First-principles data

TaNb4Fe4P4 (I4/m) / r²SCAN / density ρ: 8.44 g/cm3 / E_compound − E_competing phases: 1 meV per atom / cohesion energy: 5.82 eV per atom / total DOS at the Fermi energy: 0.50 per eV per atom
NaCoTaO4 (Pc) / r²SCAN+U / volume per atom: 12 A^3/atom
GaSi5 (P-3m1, no. 164) / PET-MAD, harmonic, on a structure that the potential relaxed and DFT didn't / lowest Γ-point optical phonon frequency from a machine-learned potential (negative if imaginary): 13 cm^-1 / highest Γ-point phonon frequency without LO-TO splitting (machine-learning potential): 511 cm^-1 / minimum phonon frequency over cell-doubling q-points with a machine-learned interatomic potential (negative values denote imaginary frequencies): 7 cm^-1 / MLIP maximum phonon frequency: 511 cm^-1
AlNb3O6 (R-3, no. 148) / r²SCAN / density ρ: 5.31 g/cm3 / cohesion energy: 6.71 eV per atom / total DOS at the Fermi energy: 0.088 per eV per atom
AgGeSn2Ta2TiZn (P4bm, no. 100) / r²SCAN / density ρ: 9.85 g/cm3 / E_compound − E_competing phases: 124 meV per atom / cohesion energy: 4.56 eV per atom / total DOS at the Fermi energy: 0.36 per eV per atom
In3S6Sc (P-4m2, no. 115) / r²SCAN+rVV10 / ΔHf: -1.1 eV per atom
La2Cr2B3 (P-1) / r²SCAN / ΔHf: -0.3 eV per atom
CuZr2MoN4 (P1) / r²SCAN / density ρ: 6.71 g/cm3 / E_compound − E_competing phases: 94 meV per atom / cohesion energy: 6.13 eV per atom / total DOS at the Fermi energy: 0.15 per eV per atom
GaLaMg2MnP4 (P21/m, no. 11) / r²SCAN+rVV10 / maximum atomic magnetic moment μ_max: 3.16 μ_B / magnetic polarization J: 0.00 T / energy by which FM order is favored over the best competing order: -131 meV per magnetic atom
CrRhS3 (R-3, no. 148) / r²SCAN+rVV10 / ΔHf: -0.8 eV per atom
Ag2ZnSiS4 (I-4) / r²SCAN / density ρ: 4.37 g/cm3 / E_compound − E_competing phases: -16 meV per atom / cohesion energy: 3.58 eV per atom; vs observed: Ag2ZnSiS4 (monoclinic, Pc): density = 4.366 g/cm³ (calculated from X-ray cell)
CuMg2O3 (Immm, no. 71) / r²SCAN+U, by a search for non-collinear orders / total magnetic moment allowing for noncollinear order: 0.00 μB per formula unit